Simulation summary

rhombohedral Tl3(B12H12)Cl (R-3m) by HSE06 hybrid DFT -> computed direct band gap 5.03 eV, computed band gap in the presence of spin-orbit coupling 4.54 eV, computed spin-orbit-corrected direct band-gap energy 4.54 eV
β-copper pyroarsenate by r2SCAN meta-GGA -> computed direct band gap 0.97 eV
tetragonal Li2ZnSiSe4 (I-4) by HSE06 hybrid DFT -> computed direct band gap 3.75 eV, computed band gap in the presence of spin-orbit coupling 3.67 eV
SrCaHgPb (F-43m) by r2SCAN meta-GGA -> computed direct band gap 0.38 eV, computed band gap in the presence of spin-orbit coupling 0.00 eV
monoclinic Ba2LaOsO6 (C2/m) by HSE06 hybrid DFT -> computed direct band gap 2.31 eV
monoclinic Hg2ZnTe3 (Cc) by GW (G0W0 from HSE06) -> computed direct band gap 0.81 eV, spectral weight of the quasiparticle peak at the VBM 0.75, quasiparticle residue at the bottom of the conduction band 0.77
monoclinic Na4Li5(BO3)3 (C2/c) by HSE06 hybrid DFT -> computed direct band gap 5.82 eV, computed band gap in the presence of spin-orbit coupling 5.80 eV
monoclinic B2TeO6 (P2_1/c) by r2SCAN meta-GGA -> computed direct band gap 4.04 eV, computed band gap in the presence of spin-orbit coupling 4.02 eV
monoclinic SmCuS2 (P2_1/c) by HSE06 hybrid DFT (remark: 4f levels left out) -> computed direct band gap 2.10 eV
monoclinic Li3PaI2Cl6 (C2/m) by HSE06 hybrid DFT -> computed direct band gap 2.15 eV, computed band gap in the presence of spin-orbit coupling 1.79 eV, computed spin-orbit-corrected direct band-gap energy 1.79 eV
cubic Cs2YCuBr6 (Fm-3m) by HSE06 hybrid DFT -> computed direct band gap 4.34 eV, computed band gap in the presence of spin-orbit coupling 4.12 eV
orthorhombic PbBiCu4FeS6 (Pmc2_1) by HSE06 hybrid DFT -> computed direct band gap 1.49 eV, computed band gap in the presence of spin-orbit coupling 1.31 eV
monoclinic EuAsO2Cl (P2_1/m) by HSE06 hybrid DFT -> computed direct band gap 2.43 eV
NaCeO2 (I41/amd) by HSE06 hybrid DFT -> computed direct band gap 2.56 eV
hexagonal Sm3NiGaS7 (P6_3) by HSE06 hybrid DFT (remark: 4f levels left out) -> computed direct band gap 3.00 eV
monoclinic NaNiAl3Cl12 (P2_1/c) by HSE06 hybrid DFT -> computed direct band gap 4.74 eV
trigonal K4Pu2Br9 (P-3c1) by r²SCAN+U -> computed direct band gap 0.29 eV, computed band gap in the presence of spin-orbit coupling 0.26 eV
monoclinic Rb2CdPH (P2_1/m) by HSE06 hybrid DFT -> computed direct band gap 2.43 eV, computed band gap in the presence of spin-orbit coupling 2.33 eV
LiMn3CrO8 (R3m) by HSE06 hybrid DFT -> computed direct band gap 2.59 eV
rhombohedral gadolinium dichloride (R3m) by HSE06 hybrid DFT -> computed direct band gap 1.74 eV
cubic Ni-I boracite (Ni3B7O13I) by HSE06 hybrid DFT -> computed direct band gap 4.01 eV, computed band gap in the presence of spin-orbit coupling 3.83 eV
BaZnAs2O7 (P21/c) by HSE06 hybrid DFT -> computed direct band gap 5.13 eV, computed band gap in the presence of spin-orbit coupling 5.13 eV
tetragonal NbVO4 (I4_1md) by GW (G0W0 from r²SCAN) -> computed direct band gap 0.97 eV, computed band gap in the presence of spin-orbit coupling 0.92 eV, absolute energy difference between the majority- and minority-spin VBMs 2.47 eV, magnitude of the conduction-band-edge exchange splitting 0.43 eV, spectral weight of the quasiparticle peak at the VBM 0.62, quasiparticle residue at the bottom of the conduction band 0.66
tetragonal BiAmV2O8 (I-4m2) by r2SCAN meta-GGA -> computed direct band gap 0.70 eV, computed band gap in the presence of spin-orbit coupling 0.40 eV
triclinic C3H5F6FeN4O3P (P-1) by HSE06 hybrid DFT -> computed direct band gap 3.26 eV, computed band gap in the presence of spin-orbit coupling 3.25 eV
K2CrHf2Se6 (C2/m) by HSE06 hybrid DFT -> computed direct band gap 1.34 eV, computed band gap in the presence of spin-orbit coupling 1.27 eV
tetragonal LiCoGaF6 (P4_2nm) by HSE06 hybrid DFT -> computed direct band gap 5.29 eV
monoclinic C10H12Co2N2O10 (P2_1/c) by HSE06 hybrid DFT -> computed direct band gap 3.50 eV
monoclinic Tl2PbUSe4 (P2/m) by HSE06 hybrid DFT -> computed direct band gap 1.51 eV
orthorhombic Zr2I5Cl (Amm2) by r²SCAN+rVV10 -> computed direct band gap 0.42 eV, computed band gap in the presence of spin-orbit coupling 0.18 eV
KNaRuO4 (P21/m) by HSE06 hybrid DFT -> computed direct band gap 2.64 eV
trigonal SrGeV2O8 (P-3) by r2SCAN meta-GGA -> computed direct band gap 3.71 eV